Computed values

r2SCAN meta-GGA run on BaCo2Ga3Al6 (space group P6/mmm) finished: calculated band gap = 0.00 eV
HSE06 hybrid DFT run on K2SiN2 (space group Ibam) finished: calculated band gap = 3.05 eV
r2SCAN+D4 run on (P4)(NH3) (space group Cm) finished: calculated band gap = 3.74 eV
HSE06 hybrid DFT run on K2CuAuCl6 (space group P2_1) finished: calculated band gap = 1.48 eV